HSE06+D3 gives TlOCl [Pmmn] a theoretical lowest direct band-gap energy E$_{dir}$ of 2.363 eV. HSE06@PBE predicts that the (11-20) surface of MgHgBeS3 [P3m1] (7.7 Å film) has a theoretical lowest direct band-gap energy E$_{dir}$ of 2.899 eV. HSE06 hybrid DFT predicts that Rb2K2BeAs2 [R-3m] has a theoretical lowest direct band-gap energy E$_{dir}$ of 1.428 eV. HSE06 hybrid DFT predicts that the (100) barite-type KBF$_{4}$ surface (slab thickness = 13.0 Å) has a theoretical lowest direct band-gap energy E$_{dir}$ of 9.161 eV. HISS+SOC predicts that the (11-20) surface of MgCdSeTe [R3m] (6.6 Å film) has a theoretical lowest direct band-gap energy E$_{dir}$ of 2.913 eV. HSE06 hybrid DFT gives the (010) In$_{2}$Al$_{2}$PSb$_{3}$ surface [Cm] (slab thickness = 8.7 Å) a theoretical lowest direct band-gap energy E$_{dir}$ of 1.845 eV. HSE06 hybrid DFT predicts that the (11$\bar{2}$0) HgAsP surface [R3m] (slab thickness = 7.0 Å) has a theoretical lowest direct band-gap energy E$_{dir}$ of 0.683 eV. OFR2 gives RuSbAs [P2$_{1}$/c] a theoretical lowest direct band-gap energy E$_{dir}$ of 0.614 eV. DFT-LDA predicts that the (101) Zr$_{2}$TiO$_{6}$ surface [P4$_{2}$/mnm] (slab thickness = 8.5 Å) has a theoretical lowest direct band-gap energy E$_{dir}$ of 3.758 eV. HSE06 hybrid DFT gives the (11$\bar{2}$0) CdHgZn$_{3}$Te$_{5}$ surface [R3m] (slab thickness = 4.4 Å) a theoretical lowest direct band-gap energy E$_{dir}$ of 2.733 eV. HISS gives Sr2RuH6 [Fm-3m] a theoretical lowest direct band-gap energy E$_{dir}$ of 4.390 eV. HISS gives the (11$\bar{2}$0) ordered AlAs$_{0.4}$Sb$_{0.6}$ surface [R3m] (slab thickness = 4.2 Å) a theoretical lowest direct band-gap energy E$_{dir}$ of 2.603 eV.